First-principles data

AgBi3 (Imm2, No. 44); r2SCAN; root-mean-square Fermi velocity 9.27 10⁵ m/s; plasma frequency along a 7.07 eV; plasma frequency along b 4.85 eV; plasma frequency along c 5.42 eV
TaCo2Al5 (I4/mmm, No. 139); r2SCAN; root-mean-square Fermi velocity 3.61 10⁵ m/s; plasma frequency along a 1.74 eV; plasma frequency along b 1.74 eV; plasma frequency along c 2.00 eV
AuZnGa (F-43m, No. 216); r2SCAN; root-mean-square Fermi velocity 12.90 10⁵ m/s; plasma frequency along a 8.75 eV; plasma frequency along b 8.75 eV; plasma frequency along c 8.75 eV
TiTa3C4 (Pm-3m, No. 221); r2SCAN; root-mean-square Fermi velocity 8.68 10⁵ m/s; plasma frequency along a 7.21 eV; plasma frequency along b 7.21 eV; plasma frequency along c 7.21 eV
Ta3AlC2 (P63/mmc); r2SCAN; root-mean-square Fermi velocity 4.82 10⁵ m/s; plasma frequency along a 1.83 eV; plasma frequency along b 1.83 eV; plasma frequency along c 1.57 eV
Mg2PtSi (P6_3/mmc, No. 194); r2SCAN; root-mean-square Fermi velocity 8.35 10⁵ m/s; plasma frequency along a 5.43 eV; plasma frequency along b 5.43 eV; plasma frequency along c 2.55 eV
CaIr2Al10 (Cmcm, No. 63); r2SCAN; root-mean-square Fermi velocity 5.32 10⁵ m/s; plasma frequency along a 2.59 eV; plasma frequency along b 2.35 eV; plasma frequency along c 2.77 eV
Sc3HfN4 (Cmmm, No. 65); r2SCAN; root-mean-square Fermi velocity 9.02 10⁵ m/s; plasma frequency along a 5.29 eV; plasma frequency along b 5.08 eV; plasma frequency along c 5.33 eV
Rh2Si (Pnma, No. 62); r2SCAN; root-mean-square Fermi velocity 2.52 10⁵ m/s; plasma frequency along a 2.96 eV; plasma frequency along b 2.87 eV; plasma frequency along c 3.45 eV
Ti2PtN (Cmcm, No. 63); r2SCAN; root-mean-square Fermi velocity 3.83 10⁵ m/s; plasma frequency along a 4.17 eV; plasma frequency along b 2.50 eV; plasma frequency along c 4.05 eV
TiWNi6 (P-6m2, No. 187); r2SCAN; root-mean-square Fermi velocity 3.41 10⁵ m/s; plasma frequency along a 3.17 eV; plasma frequency along b 3.17 eV; plasma frequency along c 3.15 eV
Sc3IrC4 (C2/m, No. 12); r2SCAN; root-mean-square Fermi velocity 3.31 10⁵ m/s; plasma frequency along a 2.66 eV; plasma frequency along b 1.28 eV; plasma frequency along c 2.31 eV
thiospinel CuRh2S4; r2SCAN; root-mean-square Fermi velocity 1.74 10⁵ m/s; plasma frequency along a 1.88 eV; plasma frequency along b 1.88 eV; plasma frequency along c 1.88 eV
Li6MgIn2 (Pnnm, No. 58); r2SCAN; root-mean-square Fermi velocity 6.76 10⁵ m/s; plasma frequency along a 4.54 eV; plasma frequency along b 3.99 eV; plasma frequency along c 5.62 eV
Ta4Ru (R-3m, No. 166); r2SCAN; root-mean-square Fermi velocity 5.81 10⁵ m/s; plasma frequency along a 5.44 eV; plasma frequency along b 5.44 eV; plasma frequency along c 4.67 eV
Sr2CuGa (R3m, No. 160); r2SCAN; root-mean-square Fermi velocity 4.85 10⁵ m/s; plasma frequency along a 3.34 eV; plasma frequency along b 3.34 eV; plasma frequency along c 2.87 eV